{"compound": "half-Heusler TaPtGa", "method": "r2SCAN + SOC", "remark": "The undoped crystal's own electrons and holes change the coefficient by 10 μV/K or more up to 10¹⁸ per cm³ at 900 K, and the second set's often at heavier doping and lower temperature too. Those values hang on the gap, and on giving electrons and holes the same relaxation time. HSE06 gives these bands a gap of 1.49 eV", "undoped conductivity over relaxation time (600 K) [×10¹⁸ per Ω m s]": 0.00030, "undoped conductivity over relaxation time (900 K) [×10¹⁸ per Ω m s]": 0.019}